According to HSE06, a (100) film of MnAl (about 8 Å thick (on the ordered crystal's own axes), with Ga for the outermost Al) has a calculated band gap of 0.00 eV.
According to BLYP, Hf₂Ta₃Nb₂C₇ in I4mm has a density of states within about 0.4 eV of the Fermi level of 0.310 states/eV per atom.
According to PBEsol, Y₆AsSb₅ in C2/m has a formation energy of -1.26 eV/atom.
According to HSE06, CaCu₄Sb₂ in P4₂/mnm (remark: doubtful: it includes the strain energy of another functional's geometry) has a formation energy of -0.33 eV/atom.
At the r2SCAN level, Ga substituting for Al in Co2AlGe in Fm-3m (1 in 8) shows a substitution energy of 0.84 eV.
At the HSEsol level, VTe₂ in P3̄m1 shows a largest spin moment on one atom of 1.847 μB.
At the PBEsol+U level, LaCrP₂O₈ in P3̄ shows a largest spin moment on one atom of 2.952 μB.
At the PBEsol level, the (100) surface of SrMgPd2Ga in I-4m2 (8.4 Å film) shows a work function of 3.63 eV.
At the HSE12s level, the FeBi₂SnO₆(010) surface in P2₁/c (12.0 Å thick film) shows an ionization potential of 6.19 eV.
According to r2SCAN+D3(BJ), GaAlSeS in P3̄m1 has a calculated smallest direct gap of 2.309 eV.
At the r2SCAN level, the Au_Ag defect in NiAgCu₂In₂ in P3m1 (1 in every 6 substituted) shows a density of states within about 0.4 eV of the Fermi level of 0.332 states/eV per atom.
According to PBEsol, the Cd₂CuP₂O₈(001) surface in P1̄ (6.5 Å thick film) has an electron affinity of 5.65 eV.